Calculated properties

Co-In compound CoIn2, (101)-cut slab, roughly 8 Å in thickness, outermost Co sites occupied by Ir; GGA-PBEsol; nearest-neighbor distance averaged over all atoms: 2.616 Å; separation of the outermost nuclei along the surface normal: 7.191 Å; nearest-neighbour distance from a substitution site to the rest of the slab: 2.626 Å